Simulation summary

| formula | symmetry | case | theory | e²qQ/h for ¹¹B [MHz] | nuclear quadrupole coupling asymmetry η | Voronoi atomic spin population ρ [electrons] | N_s↑ − N_s↓ in the atom's PAW sphere [electrons] | l = 1 component of the spin population in the atom's PAW sphere [electrons] |
|---|---|---|---|---|---|---|---|---|
| boron nitride | F-43m | O atom occupying a N lattice site neighboring a C atom occupying a B lattice site, charge +1, spin 1/2, about C3v symmetry, nucleus: B with 4 N at 1.55 to 1.60 Å, 2.57 Å from the atom with the most spin, mean of 6 alike | HSE06 | 0.59 | 0.25 | 0.008 | 0.001 | 0.005 |